{"compound": "AlOs", "space_group": "Pm-3m, No. 221", "system": "unsupported nanowire of diameter 0.96 nm with its axis along [100], made, 16 atoms/cell, cell formula Al8Os8, 300 K, I ∥ wire axis", "method": "PBEsol on rescaled r2SCAN geometries", "remark": "not checked against measurements; partly reconstructed from the ideal cut", "ballistic conductance [G₀]": 11.2, "G_ballistic/A [×10¹⁵ S/m²]": 1.21, "area-normalized ballistic conductance relative to bulk": 0.960, "relative conductivity σ/σ_bulk (constant-τ approximation, same τ for both)": 0.539}
{"compound": "Co", "space_group": "Fm-3m", "system": "free-standing 1.27 nm diameter [110] nanowire, 30 atoms per repeat, 300 K, current along the wire", "method": "DFT-PBEsol", "remark": "not checked against measurements", "ballistic conductance at E − E_F = -0.2 eV [G₀]": 20.2, "ballistic conductance at E − E_F = -0.1 eV [G₀]": 19.6, "ballistic conductance at E − E_F = +0.1 eV [G₀]": 20.8, "ballistic conductance at E − E_F = +0.2 eV [G₀]": 22.4}
{"compound": "ditantalum silicide", "space_group": "I4/mcm, No. 140", "system": "unsupported nanowire of diameter 0.45 nm with its axis along [100], made, 6 atoms/cell, cell formula Ta4Si2, 300 K, I ∥ wire axis", "method": "DFT (r2SCAN)", "remark": "not checked against measurements", "ballistic conductance [G₀]": 2.83, "G_ballistic/A [×10¹⁵ S/m²]": 1.41, "area-normalized ballistic conductance relative to bulk": 3.42, "relative conductivity σ/σ_bulk (constant-τ approximation, same τ for both)": 4.63}
{"compound": "dinickel silicide", "space_group": "Pnma, No. 62", "system": "unsupported nanowire of diameter 0.57 nm with its axis along [010], made, 9 atoms/cell, cell formula Ni6Si3, 300 K, I ∥ wire axis", "method": "RPBE on rescaled r2SCAN geometries", "remark": "not checked against measurements; functionals differ widely on its moments", "ballistic conductance at E − E_F = +0.1 eV [G₀]": 2.23, "ballistic conductance at E − E_F = +0.2 eV [G₀]": 2.89}
{"compound": "Al3Ni2", "space_group": "P-3m1, No. 164", "system": "unsupported nanowire of diameter 1.15 nm with its axis along [2-1-10], made, 31 atoms/cell, cell formula Al19Ni12, 300 K, I ∥ wire axis", "method": "PBEsol on rescaled r2SCAN geometries", "remark": "not checked against measurements", "ballistic conductance at E − E_F = -0.2 eV [G₀]": 7.60, "ballistic conductance at E − E_F = -0.1 eV [G₀]": 6.65, "ballistic conductance at E − E_F = +0.1 eV [G₀]": 6.58, "ballistic conductance at E − E_F = +0.2 eV [G₀]": 6.15}
{"compound": "TaC", "space_group": "Fm-3m", "system": "free-standing 0.6 nm diameter [110] nanowire, 8 atoms per repeat, as Ta4C4, 300 K, current along the wire", "method": "PBEsol on rescaled r2SCAN geometries", "remark": "not checked against measurements; gapped, so only thermal carriers conduct and the value is very unsure", "ballistic conductance [G₀]": 0.383, "G_ballistic/A [×10¹⁵ S/m²]": 0.106, "area-normalized ballistic conductance relative to bulk": 0.0981, "relative conductivity σ/σ_bulk (constant-τ approximation, same τ for both)": 0.0203}
{"compound": "tantalum disilicide", "space_group": "P6222, No. 180", "system": "unsupported nanowire of diameter 1.07 nm with its axis along [2-1-10], made, 30 atoms/cell, cell formula Ta10Si20, 300 K, I ∥ wire axis", "method": "PBEsol on rescaled r2SCAN geometries", "remark": "not checked against measurements; partly reconstructed from the ideal cut; functionals differ widely on its moments", "ballistic conductance at E − E_F = -0.2 eV [G₀]": 4.24, "ballistic conductance at E − E_F = -0.1 eV [G₀]": 2.97, "ballistic conductance at E − E_F = +0.1 eV [G₀]": 2.13, "ballistic conductance at E − E_F = +0.2 eV [G₀]": 2.85}